Calculated properties

When thermal ALD of Mo on Mo(110) from MoCp2Cl2, then NH3, then H2 (doses: 10 Pa for 2 s then 100 Pa for 10 s then 100 Pa for 10 s, with 5 s purges) is calculated with a mean-field microkinetic model on r²SCAN+rVV10//rev-vdW-DF2 (worse than guessing on published processes) (remark: this model missed its lab check; the precursor already loosens a ligand as it lands; the model has no sink for the precursor's carbon, so any that stays limits growth; no growth of Mo, with solid MoC favoured; that may be false, as this functional puts deposition too far uphill), the net Mo growth per cycle at 200 °C is 0.00 atoms/nm², the net Mo growth per cycle at 300 °C is 0.00 atoms/nm² and the net Mo growth per cycle at 400 °C is 0.032 atoms/nm².
When thermal ALD of MoSi2 on Mo/Si-terminated tetragonal MoSi2(110) from Mo(CO)6, then SiHCl3, then H2 (doses: 10 Pa for 2 s then 100 Pa for 10 s then 100 Pa for 10 s, with 5 s purges) is calculated with a mean-field microkinetic model on r²SCAN+rVV10//rev-vdW-DF2 (worse than guessing on published processes) (remark: this model missed its lab check; growth from the precursor alone may be false; the model has no sink for the precursor's carbon, so any that stays limits growth; some by-products' volatility is assumed; unlimited, CVD-like growth from an endless supply of gas, with solid C favoured; the amount may depend on the film's assumed reach; the precursor alone deposits more if its residues can form a compound), the net Mo growth per cycle at 400 °C is 37 atoms/nm² and the net Si growth per cycle at 400 °C is 74 atoms/nm².